r²SCAN+D3(BJ) predicts that Mo2VReS8 [Imm2] (-1.2% biaxial strain in the (010) plane) has a longest distance from Re to its first shell of neighbours of 2.366 Å and a strain normal to the (010) plane of 0.474 %.